Calculations on Bi₂Cs₃Cl₆F₃ (P3̄m1, #164) with r²SCAN+rVV10 yield a calculated density of 4.57 g cm⁻³, an E_compound − E_competing phases of 46 meV atom⁻¹ and a cohesive energy E_c of 3.41 eV/atom.
Calculations on M'-type yttrium orthotantalate (no spin) with r²SCAN yield a calculated density of 7.53 g cm⁻³ and a cohesive energy E_c of 7.47 eV/atom. When YTaO4 (M' monoclinic, P2/c) is measured, the density is 7.55 g/cm³ (lightly doped phosphor).
With r²SCAN+rVV10, we obtain for YO₂H₂F (P1̄, #2) a calculated density of 4.04 g cm⁻³, an E_compound − E_competing phases of 33 meV atom⁻¹ and a cohesive energy E_c of 5.26 eV/atom.
Calculations on lithium strontium hexafluoroaluminate (P3̄1c, #163) with r²SCAN yield a calculated density of 3.43 g cm⁻³, an E_compound − E_competing phases of -5 meV atom⁻¹ and a cohesive energy E_c of 5.23 eV/atom. In the lab, it shows a density of 3.45 g/cm³ (trigonal, 300 K).
With r²SCAN, we obtain for the potassium chromium sulfide K₃CrS₄ (Fmm2, #42) a calculated density of 2.23 g cm⁻³, an E_compound − E_competing phases of 74 meV atom⁻¹, a cohesive energy E_c of 3.34 eV/atom and an electronic DOS g(E_F) of 0.56 per eV per atom.
With r²SCAN+U, we obtain for Nb2Mo3O14 (Cm) a calculated density of 4.33 g cm⁻³ and an E_compound − E_competing phases of 31 meV atom⁻¹.
Calculations on ordered Ge₀.₅Si₀.₅O₂ (Pc, #7) with r²SCAN+U yield a calculated density of 3.07 g cm⁻³.
With r²SCAN, we obtain for TiNb₂Ni₉ intermetallic (I4/mmm, #139) a calculated density of 8.89 g cm⁻³, an E_compound − E_competing phases of 24 meV atom⁻¹, a cohesive energy E_c of 5.27 eV/atom and an electronic DOS g(E_F) of 0.43 per eV per atom.